Calculated properties

Task: estimate the HSE06 result for the point defect As(Te) (site 1 of 2) in NbW3Se6Te2 (No. 156) (1 in 6).
Answer: density of electronic states g(E) within roughly 0.4 eV on either side of the Fermi level 0.317 states/eV per atom

Q: What does HSE06 give for Ta12MoW5 intermetallic (No. 2) (close pair)?
A: The density of electronic states g(E) within roughly 0.4 eV on either side of the Fermi level is 0.797 states/eV per atom.

Q: What does HSE06 give for the neutral point defect H(i) in HfTi2C2N (No. 107) (30-atom cell)?
A: The density of electronic states g(E) within roughly 0.4 eV on either side of the Fermi level is 0.200 states/eV per atom.

Task: estimate the OFR2 result for manganese iron boride (MnFeB2) (No. 26).
Answer: density of electronic states g(E) within roughly 0.4 eV on either side of the Fermi level 0.496 states/eV per atom, spin polarization ratio near the Fermi energy -45.65 % and maximum local spin moment 1.908 μ_B